Calculated properties

4H-silicon carbide [P6<sub>3</sub>mc, no. 186], interstitial tungsten atom (W<sub>i</sub>), 4H polytype, charge +1, spin 1/2, about C3v symmetry, nucleus: C with 4 Si at 1.82 to 2.05 Å and 1 W at 2.19 Å, 2.19 Å from the atom with the most spin, mean of 3 alike | HSE06 | smallest-magnitude principal component of the carbon-13 HFC tensor -4.84 MHz | A(¹³C) principal value (second largest in magnitude) -5.86 MHz | A(¹³C) principal value (largest in magnitude) 11.0 MHz | core-polarization contribution to the ¹³C isotropic hyperfine coupling constant -5.96 MHz